Calculations on Ni6S5 in Cmc21 with HSE06 hybrid DFT yield a calculated band gap of 0.60 eV. With GW (G₀W₀@r2SCAN), we obtain for monoclinic Bi<sub>2</sub>TeO<sub>6</sub> in P2<sub>1</sub>/c, no. 14 a calculated band gap of 5.54 eV. Calculations on orthorhombic Cu<sub>2</sub>SnS<sub>3</sub> in Imm2, no. 44 with HSE06 hybrid DFT yield a calculated band gap of 0.48 eV. Calculations on orthorhombic Y<sub>4</sub>CrOS<sub>6</sub> in Pmn2<sub>1</sub>, no. 31 with HSE06 hybrid DFT yield a calculated band gap of 2.01 eV. With HSE06 hybrid DFT, we obtain for rhombohedral CaSnI in R-3m, no. 166 a calculated band gap of 0.94 eV. With HSE06 hybrid DFT, we obtain for CsNa2LiF4 in Cmcm a calculated band gap of 8.25 eV. As measured, Ca2Nb2O7 (phase not stated) has a band gap of 4.3 eV (powder). Calculations on monoclinic Ca<sub>2</sub>Nb<sub>2</sub>O<sub>7</sub> in C2/m, no. 12 with HSE06 hybrid DFT yield a calculated band gap of 5.71 eV. With r2SCAN meta-GGA, we obtain for La3NiAl in P42/mnm a calculated band gap of 0.00 eV.